Simulation summary

Q: What does PBE0-D3(BJ)//ωB97X-D3(BJ) give for dissociative ionization of gaseous MoO₂Cl₂(AsH₃) into MoO₂Cl(AsH₃) + Cl⁺ + 2 e⁻ by electron impact (remark: not checked against measurements)?
A: The reaction threshold energy from thermochemistry at 0 K is 16.35 eV.